When Al(N(CH3)2)(Me-amd) adsorbed on Al/Cu-terminated η2-CuAl(001) (axes b < c < a) (Me-amd: N,N'-dimethylacetamidinate) is calculated with rev-vdW-DF2, the aluminum–carbon bond length in the adsorbate is 2.54 angstrom and the C-C bond length of the adsorbed species is 1.52 angstrom.